DFT results

r2SCAN+rVV10 gives Ac₂Bi₂K₂O (space group I4/mmm, No. 139) a formation energy of -1.46 eV per atom.
HSE06+D3 predicts that kesterite CZGS has a formation energy of -0.58 eV per atom.
r²SCAN predicts that AgMo6S8 (space group R-3) has a formation energy of -0.75 eV per atom.
r2SCAN+U predicts that Ba₂FeO₄ (space group I4/mmm, No. 139) has a formation energy of -2.43 eV per atom.
r²SCAN gives Be₃N₃Tm (space group P6₃/mmc, No. 194) a formation energy of -1.28 eV per atom.
r²SCAN gives Ba2ZnMoO6 (space group Fm-3m) a formation energy of -2.59 eV per atom.
r²SCAN predicts that Ba₄IrPt₃ (space group P-3m1, No. 164) has a formation energy of -0.70 eV per atom.
r2SCAN+rVV10 gives BaF₆PbSn (space group P4/nmm, No. 129) a formation energy of -3.12 eV per atom.
r²SCAN predicts that LaRh₃ (space group R-3m, No. 166) has a formation energy of -0.55 eV per atom.
r²SCAN predicts that TbTh2Al6 (space group P6/mmm) has a formation energy of -0.50 eV per atom.
r²SCAN predicts that CoGePr (space group P4/nmm, No. 129) (nonmagnetic calculation) has a formation energy of -0.53 eV per atom.
HSE predicts that ordered Na₀.₅Li₁.₅Se (space group P-4m2, No. 115) has a formation energy of -1.29 eV per atom.
r2SCAN+rVV10 gives C₂O₅Tl₂ (space group C2/c, No. 15) a formation energy of -1.26 eV per atom.
r²SCAN gives GaPt₅ (space group P6₃/mcm, No. 193) a formation energy of -0.24 eV per atom.
r²SCAN predicts that Ni4Bi3Sb (space group Pmm2) has a formation energy of -0.04 eV per atom.
r2SCAN+rVV10 predicts that AsPdSc (space group P6₃mc, No. 186) has a formation energy of -1.15 eV per atom.
r2SCAN+rVV10 gives zirconium monochloride (space group R-3m, No. 166) a formation energy of -1.59 eV per atom. Experimentally, ZrCl (R-3m) has a formation enthalpy of -63 kcal/mol (single crystal, 298.15 K).
r²SCAN gives CuHf₂Si₆ (space group Cmmm, No. 65) a formation energy of -0.25 eV per atom.
r²SCAN predicts that HfPt₂ (space group I4/mmm, No. 139) has a formation energy of -1.13 eV per atom.
r²SCAN gives As₂SrTa₄W₃ (space group P4/mmm, No. 123) a formation energy of -0.34 eV per atom.
r²SCAN predicts that B₂MoP₄ (space group P6₃/mmc, No. 194) has a formation energy of -0.46 eV per atom.
GGA-PBE gives Ir₃LaZn₂ (space group P6/mmm, No. 191) a formation energy of -0.44 eV per atom.
r²SCAN gives AsLaPbTh (space group P4/nmm, No. 129) a formation energy of -1.15 eV per atom.
r2SCAN+rVV10 gives Au3I2Cl (space group Cmme) a formation energy of -0.12 eV per atom.
r²SCAN gives calcium thiosilicate (space group Fd-3m, No. 227) a formation energy of -1.58 eV per atom.
r²SCAN gives trisodium vanadate (space group Pmn2₁, No. 31) a formation energy of -2.36 eV per atom. In the lab, Na3VO4 (phase not stated) shows a formation enthalpy of -1756 kJ/mol (298 K).
r²SCAN gives O₆PaSr₂Y (space group P2₁/c, No. 14) a formation energy of -3.65 eV per atom.
r²SCAN gives GdNiZn (space group P-62m) a formation energy of -0.38 eV per atom.
r²SCAN predicts that MgRb₂SiTe₄ (space group I-42m, No. 121) has a formation energy of -0.89 eV per atom.
r2SCAN+rVV10 predicts that BaGe₂Ir₂ (space group I4/mmm, No. 139) has a formation energy of -0.69 eV per atom.
r2SCAN+rVV10 gives AsCl₅Mg₄ (space group Cmmm, No. 65) a formation energy of -1.79 eV per atom.
r²SCAN predicts that Al₂₀CaMg₂ (space group Cmcm, No. 63) has a formation energy of 0.01 eV per atom.